orthorhombic SrCaCdP₂ (Cmc2₁); r2SCAN+rVV10; rms vibrational amplitude of strontium along a single axis at T = 298 K 0.108 Å; rms vibrational amplitude of calcium along a single axis at T = 298 K 0.096 Å; rms vibrational amplitude of cadmium along a single axis at T = 298 K 0.098 Å; rms vibrational amplitude of phosphorus along a single axis at T = 298 K 0.094 Å
rhombohedral Sc₂Zr₅O₁₃ (R3); r²SCAN; rms vibrational amplitude of scandium along a single axis at T = 298 K 0.078 Å; rms vibrational amplitude of zirconium along a single axis at T = 298 K 0.060 Å; rms vibrational amplitude of oxygen along a single axis at T = 298 K 0.077 Å
monoclinic VO(AsO₄) (vanadyl arsenate) (P2₁/c); r2SCAN+rVV10; rms vibrational amplitude of vanadium along a single axis at T = 298 K 0.078 Å; rms vibrational amplitude of arsenic along a single axis at T = 298 K 0.074 Å; rms vibrational amplitude of oxygen along a single axis at T = 298 K 0.097 Å
orthorhombic V₂B₃ (Cmcm); r²SCAN; rms vibrational amplitude of vanadium along a single axis at T = 298 K 0.046 Å; rms vibrational amplitude of boron along a single axis at T = 298 K 0.057 Å
Sm3Cu3Sb4 (I-43d); r²SCAN; rms vibrational amplitude of samarium along a single axis at T = 298 K 0.085 Å; rms vibrational amplitude of copper along a single axis at T = 298 K 0.089 Å; rms vibrational amplitude of antimony along a single axis at T = 298 K 0.076 Å
trigonal Ho₂O₂(CN₂) (P-3m1); r²SCAN; rms vibrational amplitude of holmium along a single axis at T = 298 K 0.068 Å; rms vibrational amplitude of carbon along a single axis at T = 298 K 0.083 Å; rms vibrational amplitude of oxygen along a single axis at T = 298 K 0.077 Å; rms vibrational amplitude of nitrogen along a single axis at T = 298 K 0.098 Å
orthorhombic YMoN₃ (Pmc2₁); r²SCAN; rms vibrational amplitude of yttrium along a single axis at T = 298 K 0.070 Å; rms vibrational amplitude of molybdenum along a single axis at T = 298 K 0.062 Å; rms vibrational amplitude of nitrogen along a single axis at T = 298 K 0.084 Å
monoclinic Sr₂Cu(BO₃)₂ (P2₁/c); r²SCAN; rms vibrational amplitude of strontium along a single axis at T = 298 K 0.088 Å; rms vibrational amplitude of copper along a single axis at T = 298 K 0.080 Å; rms vibrational amplitude of boron along a single axis at T = 298 K 0.085 Å; rms vibrational amplitude of oxygen along a single axis at T = 298 K 0.099 Å
Bi2MgHfO6 (R3); r²SCAN; rms vibrational amplitude of bismuth along a single axis at T = 298 K 0.088 Å; rms vibrational amplitude of magnesium along a single axis at T = 298 K 0.082 Å; rms vibrational amplitude of hafnium along a single axis at T = 298 K 0.074 Å; rms vibrational amplitude of oxygen along a single axis at T = 298 K 0.093 Å
Sr2ZnGe2OS6 (P-421m); r²SCAN; rms vibrational amplitude of strontium along a single axis at T = 298 K 0.109 Å; rms vibrational amplitude of zinc along a single axis at T = 298 K 0.104 Å; rms vibrational amplitude of germanium along a single axis at T = 298 K 0.089 Å; rms vibrational amplitude of oxygen along a single axis at T = 298 K 0.112 Å; rms vibrational amplitude of sulfur along a single axis at T = 298 K 0.105 Å
monoclinic Bi₇O₅F₁₁ (C2); r²SCAN; rms vibrational amplitude of bismuth along a single axis at T = 298 K 0.090 Å; rms vibrational amplitude of oxygen along a single axis at T = 298 K 0.098 Å; rms vibrational amplitude of fluorine along a single axis at T = 298 K 0.134 Å
orthorhombic CsNa₃P₄O₁₂·4H₂O (Imm2); r²SCAN; rms vibrational amplitude of cesium along a single axis at T = 298 K 0.190 Å; rms vibrational amplitude of sodium along a single axis at T = 298 K 0.127 Å; rms vibrational amplitude of hydrogen along a single axis at T = 298 K 0.200 Å; rms vibrational amplitude of phosphorus along a single axis at T = 298 K 0.104 Å; rms vibrational amplitude of oxygen along a single axis at T = 298 K 0.138 Å